| compound | case | theory | remark | O-O bond length [Å] | highest harmonic wavenumber of the defect's atoms, with the host held [cm-1] | mean Bader charge of that O [e] |
|---|---|---|---|---|---|---|
| interstitial O in amorphous In2O3 | charge 0, as a peroxide ion, with O bonded to In at 2.21 Å, In at 2.42 Å, and O bonded to In at 2.25 Å, In at 2.32 Å, In at 2.56 Å | r²SCAN | a learned potential made the glass | 1.495 | 849 | -0.74 |